Simulation summary

bare ruthenium(0001), bis(ethylcyclopentadienyl)ruthenium adsorbed on a full inhibitor layer of butyl(dimethylamino)dimethylsilane (bound by SiMe2(nBu)(NMe2) → SiC8H20N* + ½ H2; 1.9 per nm²), 1.57 nm² cell, gas at 10 Pa by transition-state theory on rev-vdW-DF2//r2SCAN+rVV10 (remark: not checked against measurements; with estimated vibrations) -> log10 θ_mol,eq (fractional, non-reactive) at 250 °C -8.9
clean TiN(100), reaction Hf(MeCp)2Me2 → C14H19Hf* + H* (by C-H scission, with the H going to the surface's N; Hf(MeCp)2Me2 = dimethylbis(methylcyclopentadienyl)hafnium), 1.78 nm² cell, gas at 10 Pa by transition-state theory on rev-vdW-DF2//r2SCAN+rVV10 (remark: this method missed its lab check on sticking probabilities; with estimated vibrations) -> log10[k(250 °C)/s⁻¹] for the adsorbed precursor state reacting 1.8
amorphous HfO₂ with 6.7 OH/nm², reaction O-[C3H9Si]* + ZrCl4 → O-ZrCl3* + [C3H9Si]Cl at a full inhibitor layer of (dimethylamino)trimethylsilane (bound by SiMe3(NMe2) + H* → SiC3H9* + C2H7N; 2.5 per nm²), less one molecule per cell,, 1.19 nm² cell by optB88-vdW//r2SCAN+rVV10 (remark: not checked against measurements; one patch of a glass that a learned potential made) -> saddle-point energy relative to the isolated reactants 0.02 eV, activation energy Ea referenced to the adsorbed state 2.13 eV, energy of the adsorbed products relative to the separated reactants -1.05 eV, overall reaction energy, separated reactants to separated products -0.43 eV
Cu(100) with 0.5 ML Cl in fourfold hollows, c(2×2), reaction Cl* + MoO2Cl2 → MoO2Cl3* (bound by one of its O in the place of that Cl), 1.01 nm² cell by r2SCAN+rVV10 (remark: the saddle may be that of another motion) -> Mo–Cl separation at the saddle point for the bond that forms 2.35 angstrom, O–Cu separation at the saddle point for the bond that forms 2.04 angstrom, smallest of the 4 scissile chlorine–copper bond distances at the transition state 3.46 angstrom, longest of the 4 scissile Cl–Cu bond lengths in the TS geometry 4.56 angstrom, lower bound on ν_imag of the transition state 20 1/cm
dimerized Si(100)-(2×1) slab bearing one OH per dimer along one side of the row and one H per dimer along the other, reaction Si-H* + MoCl5 → Si-Cl* + MoHCl4 at a full inhibitor layer of (dimethylamino)trimethylsilane (bound by SiMe3(NMe2) + H* → SiC3H9* + C2H7N; 3.4 per nm²), less one molecule per cell,, 1.18 nm² cell by rev-vdW-DF2//r2SCAN+rVV10 (remark: not checked against measurements; an unconfirmed saddle) -> saddle-point energy relative to the isolated reactants 0.48 eV, change in transition-state energy on inhibition, inhibited minus uninhibited, most favourable site on each surface 0.73 eV
bare W(110), reaction C6H9* + H2 → BuCCH + H* at a full inhibitor layer of 1-hexyne (bound by BuCCH → C6H9* + ½ H2; 5.4 per nm²), 1.48 nm² cell, gas at 10 Pa by transition-state theory on optB88-vdW//r2SCAN+rVV10 (remark: r2SCAN+rVV10 missed its lab check on layers' densities and losses; a barrierless path may exist; a higher saddle may lie on the way; a lower path may exist; the loss may only thin the layer; the saddle may be that of another motion) -> common logarithm of the net per-site reaction rate in s⁻¹ at 150 °C, competition from other reactions ignored -25.1, common logarithm of the net per-site reaction rate in s⁻¹ at 250 °C, competition from other reactions ignored -16.7, common logarithm of the net per-site reaction rate in s⁻¹ at 350 °C, competition from other reactions ignored -12.3, common logarithm of the net per-site reaction rate in s⁻¹ at 450 °C, competition from other reactions ignored -9.4
NH₂/NH-terminated amorphous Si₃N₄ (4.3 NH₂/nm², 4.3 NH/nm²), reaction N-H* + Ir(MeCp)(chd) → N-Ir(chd)* + MeCpH (Ir(MeCp)(chd) = (1,3-cyclohexadiene)(methylcyclopentadienyl)iridium), 1.16 nm² cell, gas at 10 Pa by transition-state theory on optB88-vdW//r2SCAN+rVV10 (remark: r2SCAN+rVV10 missed its lab check on sticking probabilities; a higher saddle may lie on the way; its edge-sharing tetrahedra may be unusually reactive; one patch of a glass that a learned potential made; the slab has a lower form) -> Arrhenius activation energy at 250 °C, relative to the adsorbed state 1.65 eV, log10[k(250 °C)/s⁻¹] for the adsorbed precursor state reacting -3.9, lg of the reactive collision probability at the surface at 250 °C -12.7
amorphous SiO₂ with 4.1 OH/nm², reaction [C6H5O]* + MoCl5 → Cl* + [C6H5O]MoCl4 at a full inhibitor layer of phenol (bound by phenol + OH* → C6H5O* + H2O; 4.1 per nm²), less one molecule per cell,, 1.45 nm² cell, gas at 10 Pa by transition-state theory on HSE06-D3(BJ)//r2SCAN+rVV10 (remark: not checked against measurements; an unconfirmed saddle; one patch of a glass that a learned potential made; the slab has a lower form; with estimated vibrations) -> Arrhenius activation energy at 400 °C, relative to the adsorbed state 1.65 eV, log10[k(400 °C)/s⁻¹] for the adsorbed precursor state reacting -1.0, base-10 logarithm of the reverse rate coefficient in s⁻¹ at 400 °C 1.6, lg of the reactive collision probability at the surface at 400 °C -12.6
disordered RuO2 layer on Ru(0001), with 3.8 OH per nm² (a model of ruthenium's native oxide), pentakis(dimethylamido)tantalum adsorbed, 1.57 nm² cell by r2SCAN+rVV10 (remark: one patch of a glass that a learned potential made) -> Δμz of the cell on adsorption, with z along the outward normal and positive meaning positive end outward 1.04 e Å, ΔWF upon adsorption -1.19 eV, adsorption-energy ZPE correction 0.12 eV, molar entropy of adsorption (harmonic) at 250 °C and 1 bar -258 J/(mol K)